DFT results

Li$_6$Mg$_3$CrSi$_2$O$_{12}$ (space group P1) / derived from Berry phases under strain for piezoelectricity (r2SCAN+U, with HSE06's ε∞) / clamped-film sensing figure of merit 13.8 GV/m
MgNiP$_2$O$_7$ (space group C2) / derived from Berry phases under strain for piezoelectricity (r2SCAN+U, with HSE06's ε∞) / clamped-film sensing figure of merit 5.5 GV/m
Na$_2$MgCrO$_4$ (space group Pc) / derived from Berry phases under strain for piezoelectricity (r2SCAN+U, with HSE06's ε∞) / clamped-film sensing figure of merit 16.8 GV/m